formula  space group  case  functional  remark  defect formation enthalpy ΔH$_{f}$ [eV]
orthorhombic ordered In0.2Ga0.2Al0.6N  Imm2, #44  neutral Al-site vacancy (site 2 of 3), 50-atom cell, chemical potentials of the pure elements  r2SCAN+D3(BJ)-ATM  -  9.38
Cd$_{3}$Zn$_{5}$S$_{4}$Se$_{4}$  P3m1, #156  point defect Zn$_\text{i}^{0}$, 48-atom cell, from the pure elements  hybrid DFT (HSE06)  doubtful: it includes the strain energy of another functional's geometry  2.19
MgPd$_{2}$Zn  I4/mmm, #139  point defect Mg$_\text{Zn}^{0}$, 32-atom cell, from the pure elements  r2SCAN+SOC  doubtful: it includes the strain energy of another functional's geometry  -0.16
Al3PAsSb  P3m1  neutral P vacancy (site 2 of 2), 48-atom cell, from the pure elements  BEEF-vdW  -  3.88